| Crystal | Space group | System | Functional | Remark | Result | expt. |
|---|---|---|---|---|---|---|
| Ce₂Fe₃Ge₉La | Fmm2, No. 42 | - | DFT-HSE06 | doubtful: the average over energy may be far from the value at the Fermi level itself, and can even change the other way | D(E) averaged from about 0.4 eV below to about 0.4 eV above E_F 0.433 states/eV per atom | - |
| AuNaSe₂ | P2₁/c, No. 14 | (010) face, thickness t = 8.4 Å | vdW-DF-cx | - | electron affinity 4.32 eV | - |
| MoPtRh | I4mm, No. 107 | - | DFT-PBEsol | without LO-TO splitting | maximum zone-center phonon frequency (no LO-TO splitting) 253 cm⁻¹ | - |
| AgInPdZn | F-43m, No. 216 | (110) face, thickness t = 4.5 Å | PET-OMat-S (machine-learned potential) | - | surface energy per unit area 0.64 J/m2 | - |
| Pd₂Sc₃ | R-3, No. 148 | W_{Sc} (10-fold site), 1/18 substitution | r²SCAN-L | doubtful: it includes the strain energy of another functional's geometry | ΔE_sub 2.52 eV | - |
| Al₂Ga₃Sb₅ | C2, No. 5 | (100) face, thickness t = 19.4 Å | rev-vdW-DF2 | - | computed bandgap energy 0.66 eV | Al0.4Ga0.6Sb (alloy, F-43m): band gap = 1.16 eV (300 K, cast ingot, p-type 8.6e17 to 2.8e18 cm-3, optical) |
| zinc-blende TeZn | - | P_{Zn}, 1/16 substitution | r²SCAN+rVV10 | - | total magnetization of the cell 1 μ_B; largest local magnetic moment (spin contribution) 0.423 μ_B | - |
| NbO₁₀V₃ | Pm, No. 6 | - | HSE06+D3 | - | volume per atom 12.7 Å³ per atom | - |